Simulation summary

PBE+D3(BJ) predicts that Ge2CO2 (I-4m2) (biaxial ε∥ = -2%, (001) plane) has a V/N of 12.0 Å3/atom.

PET-OMat-S (machine-learned potential) gives CSi4 (C2/m) a Hill shear modulus of 72.30 GPa, a Hill-averaged Young's modulus of 178.1 GPa, a Poisson's ratio from the Hill-averaged bulk and shear moduli of 0.232, a Vickers hardness (empirical model) of 10.92 GPa, a speed of sound (longitudinal, polycrystalline) of 8.943 km s⁻¹ and a polycrystalline transverse sound velocity of 5.286 km s⁻¹.

HSE06@PBE gives GaAlB2N4 (Cm) (-2.4% biaxial strain in the (001) plane) a calculated Eg of 5.11 eV.

PW91 predicts that AuBiSSe (R3m) has an electronic DOS in a window of about ±0.2 eV centered on the Fermi energy of 0.143 states/eV per atom.

DFT-LDA gives Al4P2AsSb (P-42m) a C13 of 55.34 GPa, a C33 of 113.7 GPa, a C44 of 54.00 GPa, a Poisson's ratio from the Hill-averaged bulk and shear moduli of 0.262, a Vickers hardness (empirical model) of 6.400 GPa and a speed of sound (longitudinal, polycrystalline) of 6.236 km s⁻¹.

r2SCAN meta-GGA gives Ga3AlPAs3 (Cm) (biaxial ε∥ = +1.6%, (010) plane) a hole effective mass (harmonic mean over directions) of 0.177 mₑ, an E_strain of 5.703 meV per atom and a direction-averaged in-plane stress σip (positive for tension) of 2.603 GPa.

GGA-PBE gives beta-sodium disulfide (+3% (11-20) biaxial strain, out-of-plane dimension fixed) a calculated Eg of 1.20 eV.

HSE06@PBE gives Ga3AlN4 (Pm) (under an applied pressure of 4 GPa) a calculated Eg of 3.89 eV. In experiments on Al0.25Ga0.75N (alloy, amorphous), the optical gap is 4.1 eV (film, from transmission cutoff near 300 nm, UV-visible transmission).

SevenNet-l3i5 (machine-learned potential) gives Co2PtPd (P4mm) (-3.6% biaxial strain in the (110) plane, other dimensions held) a direction-averaged in-plane stress σip (positive for tension) of -16.32 GPa.

rSCAN predicts that TlCl (Fm-3m) has a compression modulus of 23 GPa. When TlCl (Pm-3m) is measured, the bulk modulus is 23.8 GPa.

WC gives PbCd2SSe2 (P-3m1) a V/N of 23.6 Å3/atom.

PET-OMat-S (machine-learned potential) gives Nb2CN (P3m1) a V/N of 14.0 Å3/atom.